Simulation summary

MnCr2IrO8 (Cmmm, orthorhombic)
functional: r2SCAN+U
density of states at the Fermi level: 0.25 per eV per atom

Sc2TiNiCu2Al3 (Amm2, orthorhombic)
functional: DFT-r2SCAN
density of states at the Fermi level: 0.49 per eV per atom

Sc5Fe2Te2 (Cmcm, orthorhombic)
functional: DFT-r2SCAN
density of states at the Fermi level: 0.43 per eV per atom

Ba2Zn3Sb2O2 (I4/mmm, tetragonal)
functional: DFT-r2SCAN
density of states at the Fermi level: 0.026 per eV per atom

Sr3Pt4Si2 (C2/m, monoclinic)
functional: DFT-r2SCAN
density of states at the Fermi level: 0.35 per eV per atom

Gd2AuGe (Amm2, orthorhombic)
functional: DFT-r2SCAN
density of states at the Fermi level: 0.56 per eV per atom

LaMg2Ag2In2 (R-3m, rhombohedral)
functional: DFT-r2SCAN
density of states at the Fermi level: 0.49 per eV per atom

SrCu6Al (Immm, orthorhombic)
functional: DFT-r2SCAN
density of states at the Fermi level: 0.37 per eV per atom

Pt2Au3 (R-3m, rhombohedral)
functional: DFT-r2SCAN
density of states at the Fermi level: 0.67 per eV per atom

Sr2CaNbO6 (C2/m, monoclinic)
functional: DFT-r2SCAN
density of states at the Fermi level: 0.60 per eV per atom

Sc2TiPd9 (P4/mmm, tetragonal)
functional: DFT-r2SCAN
density of states at the Fermi level: 0.48 per eV per atom

ScPd3Au2 (Cmmm, orthorhombic)
functional: DFT-r2SCAN
density of states at the Fermi level: 0.31 per eV per atom

Y2Ir4CuP3 (P-4m2, tetragonal)
functional: DFT-r2SCAN
density of states at the Fermi level: 0.30 per eV per atom

Ca2Pt4GeSb3 (P-4m2, tetragonal)
functional: DFT-r2SCAN
density of states at the Fermi level: 0.49 per eV per atom

Zr4CuGa3 (Pmm2, orthorhombic)
functional: DFT-r2SCAN
density of states at the Fermi level: 0.88 per eV per atom

D019 MoIr3
functional: DFT-r2SCAN
density of states at the Fermi level: 0.53 per eV per atom

Mg14NbSn (Amm2)
functional: DFT-r2SCAN
density of states at the Fermi level: 0.39 per eV per atom

La3NiGa2 (Pnma, orthorhombic)
functional: DFT-r2SCAN
density of states at the Fermi level: 0.72 per eV per atom

NiRhIrPt (P4mm, tetragonal)
functional: DFT-r2SCAN
density of states at the Fermi level: 0.92 per eV per atom

Sc3Ru2Si3 (Cmcm, orthorhombic)
functional: DFT-r2SCAN
density of states at the Fermi level: 0.36 per eV per atom

Sc2Ni3CuSi4 (P-4m2)
functional: DFT-r2SCAN
density of states at the Fermi level: 0.40 per eV per atom

Fe2Co3Ni4 (C2/m, monoclinic)
functional: DFT-r2SCAN
density of states at the Fermi level: 0.60 per eV per atom

Zr4AsP3 (R-3m, rhombohedral)
functional: DFT-r2SCAN
density of states at the Fermi level: 0.43 per eV per atom

Ti3Nb3Sb2 (R32, rhombohedral)
functional: DFT-r2SCAN
density of states at the Fermi level: 1.17 per eV per atom

Ba2MgAg3Sb4 (P-4m2, tetragonal)
functional: r2SCAN+rVV10
density of states at the Fermi level: 0.10 per eV per atom

Zr3CoNiAuAl3 (P-6, hexagonal)
functional: DFT-r2SCAN
density of states at the Fermi level: 0.33 per eV per atom

La4Ag2N (P21/m)
functional: DFT-r2SCAN
density of states at the Fermi level: 0.75 per eV per atom

Ca3Au4Zn2Sn2 (P-3m1)
functional: DFT-r2SCAN
density of states at the Fermi level: 0.48 per eV per atom

SrMg5Ag2 (Immm, orthorhombic)
functional: DFT-r2SCAN
density of states at the Fermi level: 0.50 per eV per atom

Sr4Pd4Sn3 (C2/c)
functional: DFT-r2SCAN
density of states at the Fermi level: 0.42 per eV per atom

ScPSe (Pnma)
functional: DFT-r2SCAN
density of states at the Fermi level: 0.037 per eV per atom

SrAu4Ga4 (P4_2/nmc, tetragonal)
functional: DFT-r2SCAN
density of states at the Fermi level: 0.36 per eV per atom